First-principles data

C₁₆H₁₄O₅ (P-1) by r2SCAN+rVV10 -> mean Bader charge (C) 0.28 e, mean Bader charge (H) 0.11 e, mean Bader charge (O) -1.18 e
AlC₂V₅ (Immm) by r²SCAN -> states at the Fermi level 0.47 per eV per atom